4H-carborundum, input structure: variant 2 in space group P63mc
functional: r2SCAN meta-GGA
remark: doubtful: it includes the strain energy of another functional's geometry
energy per atom referenced to the P3m1 structure: -0.05 meV per atom